DFT results

When MgCu2SiS2Te2 (space group C2) is calculated with WC (remark: doubtful), the reciprocal of the direction-averaged inverse hole effective mass is 0.393 m_e. We ran PET-OMAD-S (machine-learned potential) on Na2HfWO6 (space group R-3) and found that its mean atomic volume is 12.0 A^3/atom. When Li2BaGeO4 (space group I-42m) is calculated with DFT-r2SCAN, the unit-cell edge length a is 5.392 Å, the unit-cell parameter c is 7.150 Å, the mass density is 4.598 g/cc and the mean nearest-neighbor separation is 1.958 Å. We ran DFT-PBEsol on Mg2ZnCd3S2Se4 (space group P1) and found that its aggregate compressional wave velocity VP is 4.136 km/s, its polycrystalline shear wave velocity is 1.942 km/s and its Debye temperature (elastic) is 221.9 K. We ran DFT-HSE06 on chalcopyrite ZnSiSb2 (ε_biax = +1% in the (100) plane, all other strains zero) and found that its lowest Γ-point phonon frequency excluding acoustic modes (imaginary reported as negative) is 61.08 cm-1. We ran DFT-r2SCAN on YGaH6 (space group R-3m) and found that its mean atomic volume is 8.5 A^3/atom. When RbSnSb (space group R3m) is calculated with mBEEF, the ΔHf is -0.39 eV per atom. When Cu3As2O8 (space group P-1) is calculated with MS0 (remark: not the ground state; doubtful: it includes the strain energy of another functional's geometry), the ΔHf is -1.10 eV per atom. When Cu3As2O8 (P21/c) is measured, the formation enthalpy is -1522.6 kJ/mol (298 K).